Calculated properties

formula; space group; theory; volume [Å³ per atom]
Nb11Mo; Cmmm; GFN1-xTB (tight binding); 18.8